DFT results

r2SCAN+rVV10 run on hydrogenated amorphous silicon carbonitride (a-SiCN:H, 39 at.% H, Si36N22C28H54 cell), reaction Si-N + HCl → Si-Cl + H-N of one molecule with one Si-N bond, at one 1.77 Å bond picked as typical, with the attacked Si bonded to 1 N and 3 C, and the leaving N to 3 Si at angles of 113° and 119° to the bond, at the transition state (remark: the glass is a bond-switching model; the highest of 2 saddles) finished: q_Bader(attacked Si) = 2.59 e, AIM charge on the departing nitrogen atom = -2.00 e, atoms-in-molecules (AIM) net charge of the molecule's chlorine = -0.70 e, Bader charge on the transferred H atom = 0.47 e